Calculations on a film of hexagonal BeO(11-20) on cubic InAs(110) with r²SCAN+rVV10 with HSE06 band edges yield a hole barrier from BeO into InAs of -3.34 eV and an electron barrier from InAs into BeO of 5.97 eV. Calculations on a film of tetragonal CdZnTe2(100) [zincblende (110)] on orthorhombic Bi2S3(100) with r²SCAN+rVV10 with HSE06 band edges yield a hole barrier from CdZnTe2 into Bi2S3 of 0.91 eV. With r²SCAN+rVV10, we obtain for TiN(110) covered by V(110) an interfacial cleavage energy of 4.47 J/m^2, a work of adhesion (capped at twice the metal surface energy) of 4.47 J/m^2, a contact angle of 58 deg and an interlayer distance at the interface of 1.40 Å. Calculations on an InSb0.5625As0.4375/InSb0.25As0.75 heterostructure on InP0.375Sb0.625(110) with HSE06 + spin-orbit coupling (remark: a layer has next to no gap) yield an electron barrier from InSb0.5625As0.4375 into InSb0.25As0.75 of -0.311 eV, a hole barrier from InSb0.5625As0.4375 into InSb0.25As0.75 of 0.173 eV, a calculated E_g(InSb0.5625As0.4375) of 0.032 eV and a calculated E_g(InSb0.25As0.75) of -0.106 eV. With r²SCAN+rVV10 with HSE06 band edges, we obtain for F-43m InSb(100) on Pm-3m BaSnO3(100) a hole barrier from InSb into BaSnO3 of 2.83 eV and an electron barrier from BaSnO3 into InSb of 0.33 eV. Calculations on an Ag0.5K0.5NbO3/KTaO3 heterostructure on KTaO3(001) with a dielectric-dependent hybrid + spin-orbit coupling (remark: this method failed a lab check: barrier for electrons) yield an electron barrier from Ag0.5K0.5NbO3 into KTaO3 of 0.600 eV. With r²SCAN+rVV10, we obtain for ReO3-type ScF3(100) covered by fcc Co(100) (remark: this method failed a lab check: work of separation) a work of separation (WoS) of 0.52 J/m^2. Calculations on tetragonal CuGaSe2(110) covered by cubic GaAs(110) with r²SCAN+rVV10 yield an interfacial separation energy per unit area of 1.36 J/m^2, a min. cross-interface atomic distance of 2.33 Å and an interface dipole of -0.12 eV. With r²SCAN with HSE06 band edges, we obtain for the Y5Sn3/6H-SiC(000-1) metal-semiconductor junction (remark: this method failed its lab check) a barrier height Φ_Bn of 1.26 eV and a barrier height Φ_Bp of 1.65 eV. With r²SCAN+rVV10, we obtain for Pmc21 AlGaN2(010) on Im-3m Mo(100) (remark: this method missed its lab check) an out-of-plane static permittivity of the film's bulk crystal of 8.62 and a high-frequency relative permittivity ε_∞ of the film's bulk crystal along the interface normal of 4.74. Calculations on a film of chalcopyrite MgGeAs2(001) on orthorhombic MoO3(100) with r²SCAN+rVV10 with HSE06 band edges yield a hole barrier from MgGeAs2 into MoO3 of 2.56 eV and an electron barrier from MoO3 into MgGeAs2 of 0.87 eV. Calculations on monoclinic HfO2(10-1) covered by hexagonal ZnO(10-10) with r²SCAN+rVV10 yield a work of separation (WoS) of 1.83 J/m^2, a smallest cross-interface atomic separation of 1.99 Å and an interface dipole of -0.39 eV.